Compound, Space group, Theory, ⟨d⟩ from the Li site to its 6 NNs [Å]
AlGaLi2O4, "C2/m, monoclinic", GGA-PBEsol, 2.122
InLiO6P2, "C2, monoclinic", PBE+D3(BJ), 2.273
LiFeO2, C2/m, GGA-PBEsol, 2.106
CLi2O3, "C2/c, monoclinic", GGA-PBE, 2.195